DFT results

Within transition-state theory on PBEsol with r2SCAN+rVV10's prefactor, one Cu adatom on 0.25 ML O/Ru(0001) (remark: not checked against measurements; the added element's arrangement is assumed) is found to have a single-path hopping rate in the most favourable direction at 25 °C of 7.4e+07 s⁻¹, a single-path hopping rate in the most favourable direction at 100 °C of 5.8e+08 s⁻¹, a single-path hopping rate in the most favourable direction at 250 °C of 6.1e+09 s⁻¹ and a single-path hopping rate in the most favourable direction at 400 °C of 2.3e+10 s⁻¹.
a single Ru adatom on Ti(0001) under 3% of biaxial compression was studied in transition-state theory on PBEsol (remark: not checked against measurements; probably depends on the cell's size; the clean slab's structure differs between functionals), where its single-path hopping rate in the most favourable direction at 25 °C equals 2.2e+06 s⁻¹, its single-path hopping rate in the most favourable direction at 100 °C equals 3.6e+07 s⁻¹, its single-path hopping rate in the most favourable direction at 250 °C equals 8.6e+08 s⁻¹ and its single-path hopping rate in the most favourable direction at 400 °C equals 5e+09 s⁻¹.
a single Cu adatom on W(110) with Cr in a quarter of its top layer was studied in transition-state theory on RPBE with PBEsol's prefactor (remark: not checked against measurements; the slab's magnetism may be an artefact; the added element's arrangement is assumed), where its single-path hopping rate in the most favourable direction at 25 °C equals 7.1e+06 s⁻¹, its single-path hopping rate in the most favourable direction at 100 °C equals 8.6e+07 s⁻¹, its single-path hopping rate in the most favourable direction at 250 °C equals 1.5e+09 s⁻¹ and its single-path hopping rate in the most favourable direction at 400 °C equals 7e+09 s⁻¹.
Within transition-state theory on RPBE with r2SCAN+rVV10's prefactor, isolated Ru(ads) on biaxially strained Mo(110) (ε = −3%, compressive) (remark: not checked against measurements) is found to have a single-path hopping rate in the most favourable direction at 25 °C of 1.8 s⁻¹, a single-path hopping rate in the most favourable direction at 100 °C of 490 s⁻¹, a single-path hopping rate in the most favourable direction at 250 °C of 290000 s⁻¹ and a single-path hopping rate in the most favourable direction at 400 °C of 1e+07 s⁻¹.
Ru/Ni(2 ML)/Cu(100) (single adatom, pseudomorphic film) was studied in transition-state theory on RPBE with PBEsol's prefactor (remark: not checked against measurements; the added element's arrangement is assumed), where its single-path hopping rate in the most favourable direction at 25 °C equals 0.046 s⁻¹, its single-path hopping rate in the most favourable direction at 100 °C equals 27 s⁻¹, its single-path hopping rate in the most favourable direction at 250 °C equals 40000 s⁻¹ and its single-path hopping rate in the most favourable direction at 400 °C equals 2.3e+06 s⁻¹.
Within transition-state theory on r2SCAN+rVV10 with RPBE's prefactor, a single Ni self-adatom on Ni(111) under 1.5% biaxial tension (remark: not checked against measurements; only a scale, as the barrier is under 3 kT) is found to have a single-path hopping rate in the most favourable direction at 100 °C of 1.3e+11 s⁻¹, a single-path hopping rate in the most favourable direction at 250 °C of 2.9e+11 s⁻¹ and a single-path hopping rate in the most favourable direction at 400 °C of 4.6e+11 s⁻¹.
Within transition-state theory on r2SCAN+rVV10 with RPBE's prefactor, a Ta adatom on Co(0001) (remark: this method missed its lab check on barriers) is found to have a single-path hopping rate in the most favourable direction at 25 °C of 2e+08 s⁻¹, a single-path hopping rate in the most favourable direction at 100 °C of 1.3e+09 s⁻¹, a single-path hopping rate in the most favourable direction at 250 °C of 1.1e+10 s⁻¹ and a single-path hopping rate in the most favourable direction at 400 °C of 3.5e+10 s⁻¹.
a single Ir adatom on Ir(111) with 25% of the surface-layer atoms replaced by Ti was studied in transition-state theory on PBEsol with r2SCAN+rVV10's prefactor (remark: not checked against measurements; the added element's arrangement is assumed), where its single-path hopping rate in the most favourable direction at 25 °C equals 120000 s⁻¹, its single-path hopping rate in the most favourable direction at 100 °C equals 3.5e+06 s⁻¹, its single-path hopping rate in the most favourable direction at 250 °C equals 1.6e+08 s⁻¹ and its single-path hopping rate in the most favourable direction at 400 °C equals 1.3e+09 s⁻¹.